The reaction O-H* + Ru(tmm)(CO)3 → O-Ru(CO)3(tmm·H)* (Ru(tmm)(CO)3 = tricarbonyl(trimethylenemethane)ruthenium) at a full inhibitor layer of (3-aminopropyl)triethoxysilane (bound by APTES + H* → SiC7H18NO2* + C2H6O; 1.4 per nm²), less one molecule per cell, on amorphous SiO2 with 4.1 OH/nm² (surface cell area 1.45 nm², p = 10 Pa) was studied in transition-state theory on rev-vdW-DF2//r2SCAN+rVV10 (remark: not checked against measurements; from a constrained structure, not a true saddle; one patch of a glass that a learned potential made; the slab has a lower form; with estimated vibrations), where its E_a(from adsorbed state, 250 °C) in the Arrhenius rate law equals 1.28 eV, its log10(k/s⁻¹) from the adsorbed state at 250 °C equals -0.4, its log10 k_r (reverse reaction, k_r in s⁻¹) at 250 °C equals 0.8 and its log10 of the site-normalized forward reaction rate in s⁻¹ at 250 °C, treating the reaction as irreversible equals -8.1.